Calculated properties

HSE06+TS (on r2SCAN+rVV10's structures) gives Sn₂O₃ [R3̄, No. 148] (scheme: MBD-FI, parts: layers) an exfoliation energy in HSE06+TS of 18.1 meV/Å².
HSE06+TS (on r2SCAN+rVV10's structures) gives SiSe [Cmc2₁, No. 36] (scheme: MBD, parts: layers) an exfoliation energy in HSE06+TS of 15.9 meV/Å².
HSE06+TS (on r2SCAN+rVV10's structures) predicts that GeS [Cmcm] (scheme: MBD-FI, parts: layers) has an exfoliation energy in HSE06+TS of 29.8 meV/Å².